Q: What does r2SCAN ΔSCF on r2SCAN+rVV10 geometries give for a C atom (bonded to 3 H and C) of intact adsorbed EtOH on surface of dried amorphous SiO2, with exposed Si atoms under strain and 1.4 free OH per square nanometre (coverage 0.69 per nm²) (remark: not checked against measurements; one small patch, and a learned potential made the glass; the surface is metastable, as it has a lower form)?
A: The core-level C 1s binding-energy shift (relative to C bonded to 3 H and C in gaseous EtOH) is 0.70 eV, the initial-state part of the C 1s shift (relative to C bonded to 3 H and C in gaseous EtOH) is 1.56 eV and the final-state (screening) part of the C 1s shift (relative to C bonded to 3 H and C in gaseous EtOH) is -0.86 eV.